DFT results

| compound | symmetry | method | hole eff. mass (directional harmonic avg.) [m_e] |
|---|---|---|---|
| calcium cadmium zinc telluride (CaCd<sub>2</sub>ZnTe<sub>4</sub>) | I-4 | DFT-r2SCAN | 0.448 |